DFT results

Q: What does r2SCAN+rVV10 give for the reaction In-O + H2 → In-H + H-O of one molecule with one In-O bond in amorphous InGaZnO4 (at one 2.2 Å bond picked for a low transition state, with the attacked In bonded to 5 O, and the leaving O to 2 Zn and 2 In at angles of 103°, 104° and 105° to the bond, in the product) (remark: a learned potential made the glass; other bonds change too; reducing the cations instead may be far more favourable)?
A: The Bader charge of the attacked In is 1.80 e, the Bader charge of the leaving O is -1.27 e, the Bader charge of the molecule's attacking H is -0.41 e and the Bader charge of the transferred H is 0.62 e.

Q: What does r2SCAN+rVV10 give for the reaction In-O + H2 → In-H + H-O of one molecule with one In-O bond in amorphous In2O3 network (at one 2.11 Å bond picked for a low transition state, with the attacked In bonded to 5 O, and the leaving O to 4 In at angles of 105°, 109° and 121° to the bond, in the product) (remark: a learned potential made the glass; other bonds change too; reducing the cations instead may be far more favourable; the molecule falls apart with no barrier; the attacked bond doesn't fully break)?
A: The Bader charge of the attacked In is 1.88 e, the Bader charge of the leaving O is -1.27 e, the Bader charge of the molecule's attacking H is -0.44 e and the Bader charge of the transferred H is 0.61 e.